Relaxed structures from a DFT study of one He atom in amorphous GeSe

They can include metastable forms, forms that only their symmetry keeps from distorting, and reference structures, such as a clean host or a free molecule. Many lattices were held, and may come from another functional. Learned potentials proposed many of the starting structures, and made any amorphous part.

A cell of the film with one added He (52 Ge, 1 He and 52 Se atoms), relaxed in r2SCAN+rVV10:
105
Lattice="14.0916 0.0484 0.2731 0.0524 14.2498 0.4409 0.2779 0.4466 14.1601" pbc="T T T"
Se 13.669 0.661 0.406
Se 2.957 1.796 0.426
Se 6.098 2.293 0.352
Se 10.607 6.442 0.471
Ge 0.813 6.484 0.749
Ge 3.364 6.802 0.706
Ge 0.732 2.586 0.85
He 2.299 13.44 0.837
Se 8.627 13.675 0.978
Ge 8.121 3.446 1.219
Se 2.098 10.738 1.325
Se 11.442 3.405 1.726
Ge 8.813 1.184 2.055
Ge 3.4 8.903 2.179
Ge 4.589 1.689 2.449
Ge 8.546 11.746 2.507
Se 5.597 9.803 2.648
Se 3.687 5.247 2.691
Ge 6.054 6.421 2.698
Se 4.558 13.449 2.729
Ge 13.219 6.611 2.903
Se 12.697 8.929 2.966
Ge 10.998 1.51 3.142
Se 0.567 2.691 3.226
Se 0.726 13.149 3.232
Se 8.934 8.022 3.37
Se 7.439 4.346 3.451
Ge 11.561 4.895 3.555
Ge 13.297 0.695 3.762
Ge 6.609 12.924 3.783
Se 7.393 0.87 4.035
Se 10.393 12.579 4.042
Ge 9.322 5.802 4.14
Se 2.368 8.484 4.404
Se 0.272 5.97 4.727
Ge 5.811 9.354 4.989
Ge 3.293 6.153 5.089
Se 3.206 0.79 5.244
Se 5.806 6.837 5.162
Ge 12.101 8.934 5.289
Se 10.395 2.119 5.366
Ge 8.306 9.283 5.35
Ge 12.851 3.948 5.505
Ge 1.405 13.35 5.5
Ge 10.343 10.709 5.559
Se 13.475 0.299 6.118
Se 13.872 10.397 6.06
Se 6.278 12.217 6.089
Ge 3.64 9.675 6.168
Ge 9.19 14.141 6.152
Ge 9.093 5.826 6.581
Ge 1.773 2.297 6.826
Ge 13.097 7.21 6.929
Ge 2.606 11.807 7.044
Se 11.415 5.311 7.219
Ge 4.453 13.486 7.179
Se 8.829 8.067 7.334
Se 3.826 3.565 7.75
Ge 7.637 4.135 7.822
Se 10.622 11.657 7.756
Se 7.374 0.726 7.886
Se 4.048 8.291 8.029
Ge 12.885 10.883 8.159
Ge 1.992 6.855 8.303
Se 1.66 0.531 8.631
Se 11.045 0.521 8.783
Ge 1.032 11.257 8.908
Se 13.613 3.682 9.181
Ge 9.585 3.931 9.446
Se 12.511 8.884 9.447
Ge 5.113 14.465 9.415
Se 6.626 5.749 9.499
Ge 0.852 8.81 9.484
Ge 8.818 0.53 9.689
Ge 11.592 2.612 9.804
Se 5.427 11.998 9.781
Ge 3.037 3.811 9.942
Ge 1.071 2.257 10.136
Ge 8.839 9.662 10.431
Se 10.376 5.916 10.54
Se 2.728 6.048 10.562
Ge 8.329 7.145 10.707
Se 8.474 2.503 11.201
Ge 0.891 12.009 11.291
Se 4.612 2.734 11.408
Ge 6.634 4.22 11.532
Se 8.879 12.905 11.581
Ge 1.206 9.576 11.842
Ge 6.651 12.039 11.764
Se 7.018 9.743 12.143
Se 12.998 13.229 12.13
Ge 13.718 1.197 12.187
Se 11.694 2.388 12.17
Se 2.658 13.296 12.16
Se 3.561 9.504 12.283
Se 10.566 9.544 12.328
Ge 12.121 7.515 12.526
Se 7.657 6.684 13.078
Ge 9.634 5.07 13.412
Ge 3.621 11.592 13.494
Ge 4.468 4.189 13.633
Se 0.68 4.898 13.576
Se 5.713 12.718 13.852
Se 13.961 8.781 13.98
Ge 8.949 8.729 14.12

A cell of the film with one added He (52 Ge, 1 He and 52 Se atoms), relaxed in r2SCAN+rVV10:
105
Lattice="14.0916 0.0484 0.2731 0.0524 14.2498 0.4409 0.2779 0.4466 14.1601" pbc="T T T"
Se 13.57 0.602 0.427
Se 2.879 1.557 0.443
Se 6.042 2.252 0.382
Se 10.532 6.44 0.502
Ge 3.34 6.826 0.705
Ge 0.798 6.445 0.757
Ge 0.7 2.49 0.872
Se 8.574 13.645 1.011
Ge 8.062 3.417 1.231
Se 2.062 10.804 1.401
Se 11.411 3.394 1.734
Ge 8.777 1.164 2.076
Ge 3.339 8.921 2.206
Ge 4.522 1.608 2.469
Ge 8.527 11.728 2.557
Se 3.659 5.263 2.69
Ge 6.032 6.416 2.698
Se 5.565 9.764 2.66
Se 4.529 13.371 2.788
Ge 13.212 6.589 2.926
Se 12.703 8.914 2.99
Ge 10.969 1.5 3.157
Se 0.537 2.693 3.241
Se 0.746 13.192 3.214
Se 8.924 8.019 3.377
Se 7.41 4.337 3.462
Ge 11.535 4.887 3.562
Ge 13.277 0.695 3.783
Ge 6.593 12.896 3.843
Se 7.354 0.861 4.058
Ge 9.298 5.796 4.145
Se 10.374 12.584 4.071
Se 2.343 8.473 4.441
Se 0.251 5.952 4.755
Ge 5.791 9.325 5
Ge 3.268 6.14 5.097
Se 5.787 6.82 5.17
Se 3.181 0.79 5.281
Ge 12.098 8.937 5.312
Se 10.363 2.116 5.382
Ge 8.288 9.284 5.353
Ge 12.807 3.937 5.524
Ge 1.399 13.341 5.501
Ge 10.331 10.707 5.576
Se 13.458 0.268 6.131
Se 13.859 10.414 6.086
Ge 3.629 9.667 6.192
Se 6.262 12.206 6.152
Ge 9.147 14.148 6.191
Ge 9.065 5.829 6.587
Ge 1.725 2.282 6.862
Ge 13.081 7.207 6.951
Ge 2.588 11.798 7.061
Se 11.39 5.316 7.228
Ge 4.426 13.483 7.215
Se 8.811 8.07 7.338
Se 3.758 3.595 7.786
Ge 7.606 4.137 7.824
Se 10.597 11.655 7.773
Se 7.325 0.727 7.916
Se 4.027 8.286 8.057
Ge 12.868 10.905 8.185
Ge 1.955 6.875 8.333
Se 1.651 0.524 8.68
Se 10.992 0.506 8.802
Ge 1.022 11.278 8.946
Se 13.577 3.654 9.187
Ge 9.553 3.934 9.444
Ge 5.026 14.53 9.435
Se 6.594 5.742 9.511
Ge 0.821 8.831 9.513
Se 12.485 8.899 9.461
Ge 8.77 0.527 9.716
Ge 11.548 2.601 9.809
Se 5.265 12.063 9.877
Ge 2.968 3.836 9.977
Ge 1.027 2.251 10.175
Ge 8.808 9.643 10.426
Se 10.35 5.911 10.546
Se 2.668 6.071 10.602
Ge 8.301 7.131 10.72
Se 8.456 2.536 11.202
Ge 0.87 12.03 11.345
Se 4.541 2.754 11.434
Ge 6.585 4.224 11.563
Se 8.817 12.876 11.581
Ge 6.583 12.012 11.8
Ge 1.141 9.586 11.877
He 6.488 0.689 12.007
Se 6.949 9.707 12.091
Se 12.944 13.226 12.107
Ge 13.65 1.184 12.208
Se 11.641 2.393 12.178
Se 3.49 9.522 12.344
Se 10.511 9.541 12.348
Se 2.566 13.344 12.334
Ge 12.05 7.504 12.553
Se 7.606 6.669 13.086
Ge 9.579 5.054 13.44
Se 0.729 4.821 13.599
Ge 3.573 11.599 13.57
Ge 4.308 4.056 13.719
Se 5.701 12.599 13.948
Se 13.916 8.741 14.005
Ge 8.875 8.723 14.125

A cell of the film with one added He (52 Ge, 1 He and 52 Se atoms), relaxed in r2SCAN+rVV10:
105
Lattice="13.6775 -0.109 0.2481 -0.1084 13.5992 -0.0274 0.2457 -0.0335 14.3749" pbc="T T T"
Ge 8.498 4.618 0.203
Ge 9.52 11.279 0.188
Se 0.475 7.871 0.261
Se 4.209 8.46 0.316
Se 2.692 4.723 0.45
Se 6.145 3.552 0.625
He 12.295 12.75 0.562
Ge 12.831 9.801 0.723
Se 9.691 1.684 0.807
Se 13.541 1.877 0.841
Ge 3.854 12.184 0.856
Se 11.477 5.172 0.994
Se 7.248 10.634 1.281
Se 2.166 10.743 1.762
Ge 3.715 2.068 2.065
Ge 6.823 8.268 2.223
Ge 0.357 5.815 2.437
Ge 5.98 5.097 2.63
Se 10.24 11.758 2.68
Se 4.821 13.472 2.66
Se 8.564 4.738 2.834
Ge 13.68 3.148 2.891
Ge 9.53 2.482 3.047
Ge 3.176 8.718 3.345
Ge 12.212 10.339 3.254
Se 9.078 8.262 3.51
Se 1.735 1.908 3.808
Ge 1.673 11.647 4.033
Se 13.208 12.461 3.99
Se 5.107 3.248 4.066
Se 8.05 1.044 4.155
Se 2.325 5.737 4.166
Se 5.015 10.377 4.2
Se 11.635 2.511 4.311
Se 12.274 6.386 4.336
Ge 8.778 10.632 4.434
Se 1.334 9.359 4.816
Ge 3.951 12.538 4.906
Ge 2.889 3.613 5.362
Ge 8.596 6.586 5.385
Se 6.139 7.273 5.729
Ge 9.866 0.18 5.756
Ge 11.179 4.582 5.799
Ge 0.563 6.596 5.824
Ge 6.968 3.12 6.058
Ge 6.508 9.803 6.153
Se 10.752 10.269 6.152
Se 5.755 1.088 6.772
Se 13.488 4.015 6.979
Ge 9.885 8.164 7.036
Se 9.441 2.156 7.167
Se 8.145 12.433 7.188
Se 1.972 0.917 7.417
Se 2.784 6.916 7.778
Se 4.778 10.312 7.927
Se 12.038 13.304 8.017
Se 6.008 4.645 8.126
Se 12.072 7.731 8.12
Se 1.284 10.721 8.147
Ge 5.307 7.153 8.153
Ge 4.076 1.395 8.449
Ge 10.118 11.483 8.409
Se 9.705 4.876 8.616
Se 8.404 8.597 8.919
Ge 7.374 0.305 9.038
Ge 10.878 1.675 9.096
Ge 1.733 12.826 9.11
Ge 4.225 3.662 9.371
Ge 13.601 4.409 9.36
Ge 2.338 5.294 9.461
Ge 12.446 10.028 9.6
Ge 5.87 11.69 9.597
Ge 11.538 5.913 9.661
Ge 2.413 9.281 10.024
Ge 3.937 13.146 10.147
Ge 8.172 6.065 10.152
Ge 13.242 13.445 10.185
Se 9.564 0.058 10.483
Ge 13.3 2.338 10.742
Ge 10.108 9.086 10.702
Se 5.844 7.96 11.208
Se 13.679 8.573 11.215
Se 7.55 3.336 11.445
Ge 5.168 3.133 11.608
Se 2.696 6.34 11.594
Se 10.305 6.679 11.623
Ge 6.3 10.293 11.677
Se 1.702 2.667 11.758
Se 12.269 12.046 11.833
Se 8.681 10.512 12.025
Se 2.609 10.988 11.961
Se 11.46 3.104 12.123
Ge 4.663 0.752 12.261
Ge 8.663 1.325 12.491
Ge 0.323 10.596 12.55
Se 6.616 13.401 12.931
Ge 1.36 4.805 12.955
Ge 12.966 6.282 13.438
Ge 5.864 7.013 13.402
Ge 4.894 4.709 13.479
Se 3.07 0.319 14.072
Ge 5.611 10.48 14.11
Se 10.957 9.078 14.217
Se 8.059 7.114 14.417
Ge 11.861 2.954 14.477

A cell of the film with one added He (52 Ge, 1 He and 52 Se atoms), relaxed in r2SCAN+rVV10:
105
Lattice="13.6775 -0.109 0.2481 -0.1084 13.5992 -0.0274 0.2457 -0.0335 14.3749" pbc="T T T"
Se 9.307 1.621 0.209
Ge 9.537 11.278 0.171
Ge 8.482 4.651 0.282
Se 4.194 8.464 0.301
Se 0.393 7.8 0.399
Se 2.649 4.718 0.466
He 0.197 12.609 0.497
Se 6.102 3.55 0.632
Ge 12.797 9.77 0.766
Ge 3.847 12.168 0.81
Se 13.114 1.553 0.957
Se 11.402 4.983 1.028
Se 7.237 10.671 1.262
Se 2.171 10.727 1.751
Ge 3.696 2.033 1.968
Ge 6.828 8.317 2.225
Ge 0.366 5.63 2.426
Ge 5.953 5.103 2.636
Se 4.838 13.463 2.587
Se 10.242 11.832 2.678
Ge 9.633 2.313 2.894
Ge 13.511 2.979 2.91
Se 8.477 4.657 2.885
Ge 3.178 8.722 3.336
Ge 12.183 10.366 3.275
Se 9.085 8.337 3.51
Se 1.715 1.813 3.703
Se 5.054 3.198 4.031
Ge 1.686 11.656 4.016
Se 13.214 12.467 4.017
Se 2.333 5.658 4.145
Se 8.031 1.025 4.232
Se 5.012 10.384 4.166
Se 12.305 6.322 4.284
Ge 8.775 10.703 4.447
Se 11.639 2.446 4.538
Se 1.341 9.375 4.811
Ge 3.972 12.565 4.84
Ge 2.832 3.493 5.316
Ge 8.611 6.593 5.306
Se 6.144 7.26 5.697
Ge 9.836 0.206 5.83
Ge 6.992 3.007 5.776
Ge 11.229 4.597 5.778
Ge 0.628 6.584 5.804
Ge 6.482 9.786 6.128
Se 10.757 10.329 6.191
Se 5.777 1.05 6.811
Se 13.547 4.061 7.008
Ge 9.949 8.163 7.011
Se 8.132 12.376 7.265
Se 9.236 2.078 7.392
Se 1.961 0.91 7.46
Se 2.8 6.934 7.791
Se 4.769 10.286 7.894
Se 6.004 4.622 8.065
Ge 5.351 7.101 8.134
Se 12.161 7.802 8.132
Se 11.986 13.309 8.143
Se 1.349 10.714 8.176
Ge 4.065 1.4 8.478
Ge 10.111 11.446 8.469
Se 9.818 4.956 8.587
Ge 7.502 0.626 8.798
Se 8.443 8.614 8.889
Ge 10.953 1.766 9.165
Ge 1.744 12.834 9.181
Ge 4.252 3.69 9.352
Ge 13.672 4.445 9.374
Ge 2.373 5.326 9.478
Ge 12.592 10.028 9.517
Ge 5.981 11.677 9.495
Ge 11.62 5.975 9.692
Ge 8.257 6.186 10.085
Ge 2.456 9.272 10.098
Ge 4.016 13.101 10.122
Ge 13.247 13.443 10.298
Se 9.726 0.19 10.684
Ge 10.157 9.18 10.684
Ge 13.399 2.373 10.758
Se 5.858 7.933 11.21
Se 13.696 8.6 11.235
Se 7.546 3.398 11.41
Ge 5.13 3.17 11.614
Se 2.701 6.367 11.623
Se 10.327 6.746 11.609
Ge 6.286 10.276 11.626
Se 1.717 2.692 11.872
Se 11.57 3.298 12.032
Se 8.668 10.514 12.034
Se 2.6 10.984 12.022
Se 12.348 12.176 12.079
Ge 4.684 0.771 12.221
Ge 8.507 1.403 12.351
Ge 0.313 10.587 12.609
Ge 1.327 4.867 12.976
Se 6.661 13.459 12.967
Ge 5.865 7.01 13.411
Ge 4.869 4.716 13.506
Ge 12.878 6.257 13.54
Se 3.09 0.343 14.029
Ge 5.612 10.461 14.075
Se 10.929 9.045 14.264
Ge 11.671 2.808 14.358
Se 8.043 7.155 14.436

A cell of the film with one added He (52 Ge, 1 He and 52 Se atoms), relaxed in r2SCAN+rVV10:
105
Lattice="13.6775 -0.109 0.2481 -0.1084 13.5992 -0.0274 0.2457 -0.0335 14.3749" pbc="T T T"
Ge 8.477 4.623 0.218
Ge 9.557 11.288 0.176
Se 4.212 8.46 0.307
Se 2.665 4.674 0.449
Se 0.433 7.818 0.364
Se 6.128 3.56 0.621
Se 9.471 1.7 0.706
Ge 12.826 9.799 0.76
Ge 3.866 12.156 0.815
Se 13.294 1.558 0.901
Se 11.484 5.024 1.033
Se 7.256 10.662 1.255
Se 2.175 10.725 1.736
Ge 3.731 2.012 1.927
Ge 6.831 8.312 2.209
Ge 0.367 5.715 2.4
Ge 5.933 5.126 2.611
Se 4.866 13.447 2.588
Se 10.27 11.808 2.672
Ge 13.605 3.014 2.82
Se 8.501 4.743 2.846
Ge 9.461 2.46 3.022
Ge 3.178 8.704 3.33
Ge 12.205 10.343 3.267
Se 9.084 8.321 3.511
Se 1.765 1.831 3.659
Se 5.086 3.245 4.033
Ge 1.705 11.644 4.002
Se 13.239 12.451 3.962
Se 2.333 5.693 4.147
Se 8.016 1.035 4.212
Se 5.024 10.36 4.157
Se 11.531 2.556 4.346
Se 12.314 6.396 4.279
Ge 8.784 10.694 4.43
Se 1.36 9.372 4.822
Ge 3.992 12.541 4.838
Ge 2.848 3.518 5.29
Ge 8.623 6.624 5.354
Se 6.145 7.259 5.72
Ge 9.844 0.22 5.808
Ge 11.189 4.682 5.75
Ge 0.624 6.616 5.806
He 13.371 1.132 6
Ge 6.884 3.185 5.964
Ge 6.498 9.785 6.127
Se 10.748 10.336 6.178
Se 5.744 1.125 6.764
Se 13.494 4.09 6.984
Ge 9.931 8.203 7.025
Se 8.107 12.413 7.201
Se 9.26 2.087 7.368
Se 1.972 0.891 7.472
Se 2.769 6.923 7.795
Se 4.784 10.256 7.907
Se 5.981 4.636 8.093
Ge 5.305 7.156 8.146
Se 12.138 7.805 8.137
Se 12.008 13.244 8.137
Se 1.33 10.698 8.178
Ge 4.075 1.381 8.476
Ge 10.051 11.481 8.488
Se 9.806 4.944 8.571
Ge 7.514 0.619 8.822
Se 8.432 8.61 8.906
Ge 10.912 1.653 9.181
Ge 1.751 12.809 9.183
Ge 4.229 3.656 9.376
Ge 13.622 4.421 9.372
Ge 2.348 5.29 9.472
Ge 12.544 10.025 9.527
Ge 5.989 11.678 9.502
Ge 11.594 5.968 9.689
Ge 8.232 6.125 10.097
Ge 2.424 9.266 10.098
Ge 4.016 13.094 10.13
Ge 13.247 13.414 10.292
Se 9.593 0.068 10.546
Ge 13.302 2.337 10.749
Ge 10.144 9.146 10.7
Se 5.855 7.927 11.203
Se 13.667 8.617 11.252
Se 7.552 3.332 11.418
Ge 5.169 3.127 11.61
Se 2.69 6.346 11.609
Se 10.31 6.706 11.619
Ge 6.296 10.276 11.625
Se 1.677 2.678 11.806
Se 8.675 10.499 12.042
Se 2.593 10.988 12.014
Se 11.455 3.134 12.108
Se 12.32 12.188 12.083
Ge 4.688 0.738 12.243
Ge 8.641 1.343 12.478
Ge 0.307 10.625 12.608
Ge 1.336 4.827 12.957
Se 6.636 13.415 12.966
Ge 5.864 7.004 13.401
Ge 4.877 4.704 13.472
Ge 12.92 6.252 13.508
Se 3.071 0.32 14.06
Ge 5.63 10.465 14.067
Se 10.959 9.064 14.252
Se 8.052 7.132 14.415
Ge 11.768 2.819 14.454

A cell of the film with one added He (52 Ge, 1 He and 52 Se atoms), relaxed in r2SCAN+rVV10:
105
Lattice="13.6775 -0.109 0.2481 -0.1084 13.5992 -0.0274 0.2457 -0.0335 14.3749" pbc="T T T"
Se 9.257 1.674 0.3
Ge 8.441 4.648 0.28
Se 4.165 8.48 0.313
Se 2.615 4.739 0.482
Se 0.358 7.83 0.478
Se 6.064 3.575 0.644
Ge 12.797 9.843 0.724
Ge 3.808 12.174 0.824
Se 13.085 1.497 1.034
Se 11.404 4.986 1.079
Se 7.216 10.682 1.264
Se 2.106 10.76 1.748
Ge 3.657 2.035 1.999
Ge 6.79 8.322 2.224
Ge 0.328 5.614 2.451
Se 4.797 13.465 2.605
Ge 5.925 5.115 2.658
Se 10.183 11.838 2.671
Ge 9.592 2.336 2.926
Se 8.454 4.664 2.883
Ge 13.503 2.959 2.95
Ge 12.15 10.421 3.228
Ge 3.092 8.715 3.321
Se 9.052 8.312 3.508
Se 1.701 1.814 3.759
Se 5.045 3.198 4.048
Ge 1.641 11.655 4.033
Se 13.175 12.491 4.042
Se 8.004 1.024 4.248
Se 2.301 5.662 4.164
Se 4.95 10.365 4.156
Se 12.276 6.304 4.318
Ge 8.745 10.667 4.453
Se 11.612 2.446 4.558
Se 1.274 9.375 4.814
Ge 3.934 12.549 4.857
Ge 8.558 6.582 5.324
Ge 2.829 3.515 5.351
Se 6.098 7.262 5.708
Ge 9.826 0.142 5.813
Ge 6.994 3.001 5.792
Ge 11.219 4.587 5.836
Ge 0.577 6.569 5.834
Ge 6.431 9.787 6.115
Se 10.739 10.272 6.181
Se 5.783 1.046 6.824
Se 13.541 4.026 7.028
Ge 9.879 8.125 7.007
Se 8.144 12.334 7.286
Se 9.263 2.021 7.366
Se 1.983 0.938 7.456
Se 2.759 6.918 7.8
Se 4.732 10.33 7.894
Se 12.065 7.654 8.049
Se 5.985 4.65 8.109
Ge 5.31 7.124 8.147
Se 12.009 13.314 8.116
Se 1.287 10.762 8.188
Ge 4.081 1.419 8.489
Ge 10.155 11.406 8.455
Se 9.687 4.843 8.657
Ge 7.513 0.594 8.81
Se 8.389 8.574 8.893
Ge 10.942 1.736 9.181
Ge 1.769 12.861 9.169
Ge 4.231 3.699 9.38
Ge 13.621 4.429 9.399
Ge 2.332 5.315 9.498
Ge 5.968 11.691 9.509
Ge 11.534 5.911 9.641
Ge 12.526 10.034 9.602
Ge 2.481 9.261 9.977
Ge 8.193 6.145 10.137
Ge 4.019 13.128 10.134
Ge 13.264 13.456 10.251
Se 9.721 0.17 10.718
Ge 10.111 9.122 10.671
Ge 13.339 2.378 10.815
Se 13.742 8.452 11.141
Se 5.807 7.954 11.217
Se 7.506 3.377 11.427
Ge 5.096 3.171 11.645
Se 2.707 6.361 11.635
Se 10.312 6.715 11.598
Ge 6.26 10.289 11.637
Se 12.344 11.788 11.7
Se 1.665 2.708 11.913
Se 8.649 10.492 12.028
Se 2.645 10.933 11.968
Se 11.529 3.312 12.1
Ge 4.645 0.776 12.253
Ge 8.494 1.399 12.395
Ge 0.404 10.41 12.545
Ge 1.295 4.907 12.993
Se 6.625 13.456 12.985
He 11.729 0.315 13.278
Ge 5.836 7.029 13.417
Ge 4.828 4.74 13.511
Ge 12.85 6.309 13.589
Se 3.027 0.325 14.042
Ge 5.585 10.477 14.088
Se 10.933 9.069 14.232
Ge 11.659 2.812 14.435
Se 8.012 7.17 14.444
Ge 9.752 11.244 14.521

A cell of the film with one added He (52 Ge, 1 He and 52 Se atoms), relaxed in r2SCAN+rVV10:
105
Lattice="13.6775 -0.109 0.2481 -0.1084 13.5992 -0.0274 0.2457 -0.0335 14.3749" pbc="T T T"
Ge 9.512 11.292 0.158
Ge 8.504 4.617 0.257
Se 4.191 8.44 0.278
Se 2.676 4.728 0.448
Se 0.37 7.815 0.434
Se 6.126 3.528 0.611
Ge 12.809 9.827 0.751
Ge 3.845 12.153 0.804
Se 13.106 1.394 0.975
Se 11.467 4.908 1.007
Se 7.231 10.598 1.25
He 7.515 13.493 1.509
Se 2.131 10.742 1.711
Ge 3.687 2.015 1.975
Ge 6.838 8.258 2.203
Ge 0.353 5.59 2.391
Ge 5.973 5.081 2.613
Se 4.788 13.44 2.615
Se 10.226 11.856 2.659
Ge 9.655 2.287 2.879
Ge 13.534 2.912 2.867
Se 8.502 4.64 2.858
Ge 12.168 10.393 3.25
Ge 3.11 8.703 3.279
Se 9.095 8.338 3.485
Se 1.731 1.798 3.718
Se 5.067 3.187 4.015
Ge 1.664 11.641 3.995
Se 13.208 12.485 4.003
Se 2.336 5.653 4.111
Se 4.966 10.341 4.141
Se 8.048 1.039 4.256
Se 12.307 6.287 4.26
Ge 8.762 10.708 4.418
Se 11.675 2.41 4.514
Se 1.28 9.359 4.765
Ge 3.94 12.512 4.855
Ge 2.849 3.51 5.308
Ge 8.64 6.591 5.282
Se 6.177 7.249 5.684
Ge 9.854 0.21 5.84
Ge 7.003 3.015 5.774
Ge 11.248 4.558 5.759
Ge 0.634 6.577 5.776
Ge 6.471 9.783 6.091
Se 10.756 10.336 6.163
Se 5.791 1.048 6.796
Se 13.571 4.055 6.988
Ge 9.967 8.167 6.99
Se 8.144 12.373 7.258
Se 1.971 0.911 7.438
Se 9.24 2.085 7.396
Se 2.815 6.927 7.752
Se 4.774 10.278 7.876
Se 6.013 4.623 8.056
Ge 5.363 7.104 8.121
Se 12.188 7.822 8.114
Se 1.363 10.702 8.139
Se 11.993 13.318 8.129
Ge 4.075 1.4 8.456
Ge 10.124 11.442 8.455
Se 9.845 4.975 8.56
Ge 7.513 0.624 8.79
Se 8.458 8.617 8.867
Ge 1.758 12.824 9.146
Ge 10.97 1.779 9.156
Ge 4.259 3.689 9.335
Ge 13.694 4.451 9.352
Ge 2.39 5.335 9.453
Ge 12.628 10.044 9.481
Ge 5.992 11.668 9.476
Ge 11.647 5.986 9.669
Ge 8.289 6.2 10.071
Ge 2.461 9.264 10.08
Ge 4.023 13.094 10.095
Ge 13.273 13.448 10.276
Se 9.745 0.195 10.667
Ge 13.454 2.374 10.729
Ge 10.174 9.194 10.666
Se 5.878 7.925 11.192
Se 13.702 8.639 11.238
Se 7.554 3.396 11.385
Ge 5.134 3.159 11.595
Se 2.73 6.39 11.59
Se 10.359 6.75 11.591
Ge 6.29 10.271 11.61
Se 1.75 2.705 11.872
Se 11.636 3.285 12.014
Se 8.67 10.519 12.013
Se 2.634 10.984 11.99
Se 12.39 12.238 12.102
Ge 4.671 0.762 12.201
Ge 8.505 1.399 12.318
Ge 0.343 10.639 12.604
Se 6.662 13.441 12.904
Ge 1.361 4.898 12.953
Ge 5.882 6.998 13.393
Ge 4.894 4.702 13.489
Ge 12.894 6.257 13.54
Se 3.079 0.318 14.021
Ge 5.607 10.439 14.065
Se 10.951 9.097 14.224
Ge 11.744 2.736 14.325
Se 8.064 7.132 14.41
Se 9.596 1.59 14.519

A cell of the film with one added He (52 Ge, 1 He and 52 Se atoms), relaxed in r2SCAN+rVV10:
105
Lattice="14.2856 0.0375 0.1469 0.0337 13.5841 0.0156 0.1496 0.0178 14.1704" pbc="T T T"
Ge 10.349 5.668 0.182
Ge 0.055 5.627 0.263
Se 7.6 12.491 0.26
Se 3.514 2.444 0.48
Se 12.778 2.804 0.582
Ge 2.641 10.174 0.676
Se 4.015 12.46 0.683
Ge 7.187 7.161 0.845
Se 2.981 6.311 1.144
Ge 14.151 12.547 1.101
Se 9.509 7.633 1.182
Ge 6.594 4.784 1.366
Se 12.176 10.96 1.544
Ge 4.181 4.378 1.72
Se 6.185 9.163 1.679
Ge 6.021 0.227 1.8
Ge 11.123 4 1.844
Se 9.335 2.408 2.032
Ge 0.335 1.73 2.185
Ge 11.063 13.062 2.664
Se 1.17 11.276 2.809
Se 14.055 7.625 3.247
Ge 7.792 3.837 3.31
Ge 13.507 9.957 3.336
Se 0.445 3.907 3.392
Se 2.766 0.975 3.544
Se 6.849 12.384 3.631
Ge 3.864 3.144 3.801
Ge 5.672 8.579 3.906
Ge 12.423 4.364 3.976
Se 13.094 0.464 4.074
Se 5.417 6.245 4.299
Se 10.02 11.56 4.405
Se 3.877 9.913 4.543
Ge 6.097 2.583 4.725
Se 9.105 5.188 4.716
Se 10.637 8.114 4.774
Ge 12.55 6.7 4.926
Ge 11.83 10.188 5.158
Ge 12.129 2.312 5.323
Ge 6.348 0.217 5.437
Se 9.85 1.647 5.391
Ge 2.881 7.138 5.582
Se 7.293 9.05 5.597
Ge 2.601 1.14 5.951
Ge 3.212 3.604 6.108
Se 0.923 8.731 6.514
Ge 6.553 6.655 6.551
Se 4.309 13.138 6.593
Ge 8.869 3.635 6.718
Ge 10.183 13.059 6.714
Ge 5.146 9.958 6.785
Se 5.527 3.569 6.881
Se 1.774 5.208 6.893
Se 0.775 13.564 6.979
Ge 13.229 7.509 7.217
Se 7.749 13.177 7.287
Se 4.4 7.65 7.583
Ge 12.017 9.639 7.58
Ge 12.331 2.658 7.797
Se 10.936 4.567 7.799
Se 9.835 10.382 8.195
Ge 1.635 10.171 8.457
Se 11.383 0.821 8.989
Ge 1.015 1.125 9.046
Se 14.214 3.272 9.122
Se 3.329 1.81 9.272
Se 13.131 6.54 9.373
Se 13.429 10.573 9.359
Ge 5.131 13.457 9.381
Se 6.762 10.289 9.591
Ge 9.236 1.943 9.672
He 3.177 5.149 9.717
Se 9.289 7.115 9.712
Se 6.222 4.994 10.158
Se 1.923 8.196 10.202
Ge 8.881 9.39 10.187
Se 3.57 11.687 10.361
Ge 13.79 8.449 10.685
Se 0.234 13.303 10.749
Se 8.639 13.373 10.897
Ge 10.87 12.126 11.14
Ge 7.948 6.067 11.378
Se 10.557 3.26 11.501
Ge 5.202 10.114 11.501
Ge 3.718 2.369 11.729
Se 5.62 0.807 11.846
Ge 5.265 4.273 12.245
Se 9.8 10.109 12.215
Ge 2.294 13.127 12.151
Se 1.401 4.829 12.317
Ge 12.509 1.755 12.423
Ge 2.881 8.553 12.507
Se 6.716 7.656 12.736
Ge 8.953 4.438 12.9
Ge 3.519 6.059 12.88
Se 12.382 6.157 12.945
Ge 5.749 12.176 13.031
Ge 1.655 2.434 13.136
Ge 12.78 8.67 13.076
Ge 8.972 0.84 13.179
Se 1.064 11.197 13.21
Se 11.378 13.307 13.397
Ge 7.034 3.139 13.726
Se 0.762 8.081 13.921
